First-principles data

According to optPBE-vdW, a neutral Rh vacancy in Nb2Ir9Rh (space group P4/mmm) (48-atom cell) has a density of states within about 0.4 eV of the Fermi energy of 0.791 states/eV per atom.
At the LDA level, Be substituting for Ga in rocksalt gallium(III) nitride (site fraction 1/27) (remark: doubtful: it includes the strain energy of another functional's geometry) shows a ΔE_sub of 0.6 eV.
According to PBEsol, the (11-20) surface of K4CdBi2 (space group R-3m) (6.1 Å film) has a surface energy σ of 0.2 J m⁻².
According to HSEsol, Ag substituting for Ti (site 2 of 3) in trigonal Ti3TaAl2C2 (space group P3m1) (site fraction 1/12) has a density of states within about 0.4 eV of the Fermi energy of 0.371 states/eV per atom.
According to PBEsol, the (110) surface of half-Heusler VRuSb (space group F-43m) (12.7 Å film) has a surface energy σ of 1.9 J m⁻².
According to rVV10, a sheet of MoReS4 (space group Cm) (1 layer) has a VBM depth below vacuum of 4.9 eV.
At the PBEsol level, hexagonal Mg3PdAl3Ge2 (space group P-62m) shows a volume per atom of 17 Å³/atom.
At the PET-OMat-S (machine-learned potential) level, Ge6Si9Sb (space group C2/m) (far pair) shows a pair interaction energy E_int (negative values indicate attraction) of 0.143 eV.
At the HSE06 level, La substituting for Sr in monoclinic SrAuSbSe3 (space group P21/m) (site fraction 1/4) (remark: doubtful: it includes the strain energy of another functional's geometry) shows a ΔE_sub of -0.6 eV.
According to OFR2, tetragonal Y2RhSi2 (space group P4/mbm) has a density of states within about 0.2 eV of the Fermi energy of 0.505 states/eV per atom.
At the r2SCAN+rVV10 level, a neutral Te-on-Cr antisite in rhombohedral CsCrTe2 (space group R3m) (simulation box of 28 atoms) shows a calculated largest Eg near the Fermi energy of 0.756 eV and a calculated occupied-unoccupied gap of 0.000 eV.
According to r2SCAN+rVV10, a neutral Ni-site vacancy (site 2 of 2) in tetragonal Ni3AgAl4 (space group P4/mmm) (simulation box of 32 atoms) has a density of states within about 0.4 eV of the Fermi energy of 0.331 states/eV per atom.